Simulation summary

With GAM, we obtain for trigonal InGa₃PSb₃ (P3m1) (uniaxial strain ∥ [0001]: +2%) (remark: without LO-TO splitting) a highest-frequency Γ mode without LO–TO splitting of 303 cm^-1.

With TPSS, we obtain for orthorhombic CoAl₃ (Cmcm) (cell parameters taken from AgAl₃) a calculated band gap of 0.00 eV.

With HSE, we obtain for trigonal KNaAsH (P3m1) a calculated minimum direct band gap of 1.834 eV.

With r²SCAN, we obtain for monoclinic Cd₅S₄Se (Cm) a ΔHf of -0.81 eV per atom.